* Ca1 Cu2 Ge2 Y1 [P-3m1, #164]: r2SCAN (remark: doubtful: it relaxed to a cell whose proportions differ from the given one's by over 8%; without LO-TO splitting) highest zone-center phonon frequency 241 cm-1
* Pt1 Si1 Ti1 [P63mc, #186]: TASK density of states within about 0.2 eV of the Fermi level 0.294 states/eV per atom
* Au1 Nb1 Ti1 [P4/nmm, #129]: HSE06 volume 17.1 Å³/atom
* AuBiS2 [R-3m], +1.5% biaxial strain in the (0001) plane, other dimensions held: PBEsol (remark: without LO-TO splitting) highest zone-center phonon frequency 383 cm-1
* C2 Ta2 V1 [R-3m, #166]: PBEsol+DMFT largest lasting moment of a d shell in the paramagnet 0.107 μB, largest instantaneous moment of a d shell 1.750 μB, mass enhancement of the quasiparticles 1.096
* Al4 Sb3 Se1 [Pmm2, #25]: r²SCAN+SOC density of states within about 0.2 eV of the Fermi level 0.244 states/eV per atom
* zinc cyanamide [I-42d, #122], ε_[110] = -0.5%, uniaxial: PBEsol energy relative to the unstrained cell 0.056 meV/atom, uniaxial stress, positive in tension -0.273 GPa
* Ag2 Ir1 Y3 [P-3m1, #164]: HSE06 bulk modulus 88 GPa
* Ag1 In3 Ir2 [P4/mmm, #123]: LDA formation energy -0.02 eV/atom
* Mo1 Pd6 Zn1 [P4/mmm, #123]: LDA calculated band gap 0.00 eV
* Ba1 Cl4 F2 Si1 [I4/mmm, #139]: r2SCAN highest zone-centre vibration of the computed cell 781.8 cm⁻¹
* Ag1 P1 Sr2 [R-3m, #166]: rVV10 (remark: doubtful) hole mass (harmonic mean over directions) 0.705 m_e